Computed values

DFT (r2SCAN) run on Eu4Ir in I41/amd, 151Eu Mössbauer spectrum finished: isomer shift at Eu nuclei (EuF3 standard) = -4.6 mm/s, Eu quadrupole coupling constant = -7.51 mm/s, electric field gradient Vzz at Eu = -5.98 ×10²¹ V/m², ηQ(Eu) = 0.80
DFT (r2SCAN) run on Sc6ZrS8 in Fm-3m (remark: metallic, and in good metals electrons carry most of the heat) finished: Pugh's ductility index (B/G) = 1.62, longitudinal sound velocity vL = 6.88 km s⁻¹, speed of sound (transverse waves) = 4.01 km s⁻¹, Debye velocity = 4.45 km s⁻¹, characteristic Debye temperature Θ = 500 K, minimum lattice thermal conductivity = 1.2 W/(m·K)
DFT (r2SCAN) run on orthorhombic Cu2Au4Ge in Cmmm finished: bulk resistivity times mean free path along the axis where the product is largest = 18.9 ×10⁻¹⁶ Ω m²
DFT (r2SCAN) run on rhombohedral Y2CoRu3 in R-3m finished: saturation magnetization = 0.093 T, P(EF) = -29 %